Within DFT (r2SCAN), Fe4Si5Ge3 (space group C2) is found to have a mass density of 5.286 g/cm³, a mean distance to the closest neighbouring atom of 2.240 Å, an a-axis length of 9.852 Å, a b-axis length of 7.987 Å, a cell parameter along the c axis of 5.685 Å and a β angle of the conventional unit cell of 125.2 °.
Co1 Cr1 Mg1 S4 (space group Imma) was studied in PBEsol+DMFT, where its largest persistent d-electron local moment in the paramagnet equals 3.107 μ_B and its maximum equal-time d-shell moment equals 3.319 μ_B.
Within DFT-PBEsol, Bi1 Se6 Sn5 (space group C2/m) (remark: without LO-TO splitting) is found to have a highest phonon wavenumber at q = 0 (without LO–TO splitting) of 132 1/cm.
Within DFT-PBEsol, a neutral Rb vacancy in Rb2CaMgSb2 (space group P-4m2) (24-atom cell) (remark: doubtful: the moment doesn't fit the electron count, so bands are partly filled on this k-mesh) is found to have a net μ_spin per cell of 0.805 μ_B and a highest spin magnetic moment among all atomic sites of 0.089 μ_B.
Ba2 Bi2 Sn1(100) surface (space group Cmc21) (film thickness 4.7 Å) was studied in DFT-PBEsol, where its calculated smallest valence-to-conduction band gap at the same k-point equals 1.032 eV.
Within hybrid DFT (HSE06), La2 Mg1 Pt2 (space group P4/mbm) is found to have a density of states N(E) averaged over approximately E_F ± 0.4 eV of 0.616 states/eV per atom.
Nb1 P2(010) surface (space group C2/m) (film thickness 8.1 Å) was studied in hybrid DFT (HSE06) (remark: doubtful), where its work function Φ equals 4.53 eV.
The (110) surface of YbIr (space group Pm-3m) (13.9 Å film) was studied in DFT (r2SCAN), where its work function Φ equals 3.60 eV.
ordered Mg0.25Zn0.75Se0.25Te0.75 (space group Pmm2) was studied in DFT (r2SCAN), where its atomic volume equals 28.0 Å³ per atom.
As1 S1 U1 (space group P4/nmm) was studied in hybrid DFT (HSE06) (remark: doubtful: it includes the strain energy of another functional's geometry), where its enthalpy of formation equals -1.53 eV atom⁻¹.
Mn2 O8 W1 Zr1(010) surface (space group Cmmm) (film thickness 7.0 Å) was studied in HSEsol (remark: not the ground state), where its highest spin magnetic moment among all atomic sites equals 3.502 μ_B.
Mn1 Mo2 Ti1 (space group F-43m) was studied in DFT (r2SCAN), where its density of states N(E) averaged over approximately E_F ± 0.4 eV equals 0.698 states/eV per atom.
Ac1 Bi2 K1 Li2(11-20) surface (space group P-3m1) (film thickness 9.8 Å) was studied in hybrid DFT (HSE06), where its calculated smallest valence-to-conduction band gap at the same k-point equals 1.048 eV.
ordered W0.75Mo0.25(100) surface (space group I4/mmm) (film thickness 11.1 Å) was studied in HSE12s, where its density of states N(E) averaged over approximately E_F ± 0.2 eV equals 0.552 states/eV per atom.
Within DFT-PBEsol, As1 Ba2 Bi1 Cd1(110) surface (space group Cmc21) (film thickness 4.6 Å) is found to have a surface energy σ of 0.52 J m⁻².
Within OFR2, As1 Ba1 Sb1 Zn2 (space group P4/nmm) (remark: doubtful: it includes the strain energy of another functional's geometry) is found to have an enthalpy of formation of -0.59 eV atom⁻¹.